Within BEEF-vdW on rescaled rev-vdW-DF2 geometries, substitutional Ir at the Ti site 0.6 Å below the Si/Ti-terminated C54-TiSi2(131) surface (axes chosen so that a < b < c) (remark: the same calculation in rev-vdW-DF2 missed its lab check on pure metals) is found to have a formation energy of substitutional Ir on the Ti site (referenced to the elemental solids) of -0.28 eV and an energy change on moving the impurity to this site from an equivalent site 4.6 Å below the surface of -0.72 eV.
Within RPBE on rescaled rev-vdW-DF2 geometries, Mg in place of one Ti atom 0.8 Å below the Si/Ti-terminated TiSi(210) surface (axes b < c < a) (remark: the same calculation in rev-vdW-DF2 missed its lab check on pure metals) is found to have a formation energy of substitutional Mg on the Ti site (referenced to the elemental solids) of 1.40 eV and an energy change on moving the impurity to this site from an equivalent site 5.1 Å below the surface of -0.86 eV.